First-principles data

Formula	Case	Functional	EA [eV]
BiRhBr6	sheet	vdW-DF2	5.10